DFT results

r²SCAN run on Au3SnBiSb (space group Cmcm) finished: volume = 24.0 Å3/atom